{"formula": "Si2Se3S", "sg": "No. 8", "xc": "r2SCAN+rVV10", "electrons per atom (filled shells, Si 3p)": 2.2, "electrons per atom (filled shells, Se 4p)": 4.4, "band centre from the valence band top (filled shells, Se 4p) [eV]": -2.38, "electrons per atom (filled shells, S 3p)": 4.5, "band centre from the valence band top (filled shells, S 3p) [eV]": -2.95}
{"formula": "Al3IrNi2Ti3", "sg": "No. 189", "xc": "r²SCAN", "formation energy [eV per atom]": -0.6}
{"formula": "Tc3GaO12", "sg": "No. 161", "xc": "r²SCAN", "electron density of states mass [m_e]": 14, "effective density of conduction states at 300 K [per cm³]": 1.3e+21, "distance to the next conduction band [eV]": 0.00, "hole mass [m_e]": 14, "hole density of states mass [m_e]": 17, "effective density of valence states at 300 K [per cm³]": 1.8e+21}
{"formula": "Sn4Rh2Sr3", "sg": "No. 12", "xc": "r²SCAN", "reflectance (450 nm) [%]": 42, "reflectance (550 nm) [%]": 46, "reflectance (633 nm) [%]": 47, "reflectance (650 nm) [%]": 47}
{"formula": "CuRhZrMg", "sg": "No. 216", "xc": "r²SCAN", "states at the Fermi level [per eV per atom]": 0.70}
{"formula": "Ga2Zr2Y", "sg": "No. 127", "xc": "r²SCAN", "field gradient Vzz (Ga) [×10²¹ V/m²]": -3.20, "field gradient's asymmetry (Ga)": 0.08, "quadrupole coupling size (Ga) [MHz]": 13.2, "highest NQR line (Ga) [MHz]": 6.63}
{"formula": "Ga2TeSeS", "sg": "No. 9", "xc": "r2SCAN+rVV10 shifted to the HSE06 gap", "refractive index at long wavelengths": 2.63, "electronic permittivity": 6.92, "refractive index at 589 nm": 2.87, "birefringence at long wavelengths": 0.102, "birefringence at 589 nm": 0.100, "onset of direct absorption at 1 per μm [eV]": 2.41}
{"formula": "PdNbTi", "sg": "No. 129", "xc": "r²SCAN", "formation energy [eV per atom]": -0.4}
{"formula": "Tl2SrP2O6", "sg": "C2/m", "xc": "r²SCAN", "distance to the next valence band [eV]": 0.71}
{"formula": "Cm2SiO4(CO3)", "sg": "P-1", "xc": "r²SCAN", "hole mass (at 16° from [1−10]) [m_e]": 4.2, "hole mass (at 17° from [110]) [m_e]": 7.5}
{"formula": "GaAl2P3", "sg": "Cc", "xc": "r²SCAN", "hole mass (at 23° from the normal to the bc plane) [m_e]": 0.55, "hole mass (along b) [m_e]": 0.56, "hole mass (at 23° from c) [m_e]": 0.56}
{"formula": "Al9Pd2Y3", "sg": "No. 71", "xc": "r²SCAN", "interband ε2 (0.5 eV)": 44, "interband ε2 (0.75 eV)": 37, "interband ε2 (1 eV)": 36, "interband ε2 (1.25 eV)": 34, "interband ε2 (1.5 eV)": 32, "interband ε2 (2 eV)": 27}